DFT results

## bare AlN(10-10), Cl atom (bonded to Al of the surface) of reacted SiH2Cl2 (split into ClH2Si (on Al and N) and Cl (on Al)), coverage 1.08 per nm²
PBEsol ΔSCF on r²SCAN+rVV10 geometries results
remark: not checked against measurements; other products may be lower
core-level Cl 2p3/2 binding-energy shift (relative to Cl bonded to Si in gaseous SiH2Cl2): -2.23 eV

## clean Cu(111), Cl atom (in Cl5Si2; bonded to Si; Cl-Si 2.12 Å; one of 3 alike) of reacted Si2Cl6 (split into Cl5Si2 (on Cu) and Cl (on Cu)), coverage 1.14 per nm²
RPBE ΔSCF on r²SCAN+rVV10 geometries results
remark: not checked against measurements; other products may be lower
core-level Cl 2p3/2 binding-energy shift (relative to Cl bonded to Si in gaseous Si2Cl6, after adding the adsorbate-free surface's work function): -2.81 eV

## bare Mo(110), Cl atom (bonded to Si) of intact adsorbed Si(nPr)Cl3, coverage 0.89 per nm²
RPBE ΔSCF on r²SCAN+rVV10 geometries results
remark: not checked against measurements; at best metastable, as a reacted form is lower; the hole is probably overscreened in this small cell; a charge-transfer final state, so the main line may lie higher
core-level Cl 2p3/2 binding-energy shift (relative to Cl bonded to Si in gaseous Si(nPr)Cl3, after adding the adsorbate-free surface's work function): -0.89 eV

## hydroxylated α-cristobalite SiO₂(101) (single silanols, 4.9 OH/nm²), Cl atom (in Cl2HHfO; bonded to Hf; one of 2 alike) of the adsorbed product of the step O-HfCl3* + H2O → O-HfCl2(OH)* + HCl (earlier: HfCl4 binds at O-H and loses Cl as HCl), coverage 0.61 per nm²
r²SCAN ΔSCF on r²SCAN+rVV10 geometries results
remark: not checked against measurements; the product may have lower forms
core-level Cl 2p3/2 binding-energy shift (relative to Cl bonded to Hf in gaseous HfCl4): -1.21 eV
initial-state part of the Cl 2p3/2 shift (relative to Cl bonded to Hf in gaseous HfCl4): -0.71 eV
final-state (screening) part of the Cl 2p3/2 shift (relative to Cl bonded to Hf in gaseous HfCl4): -0.50 eV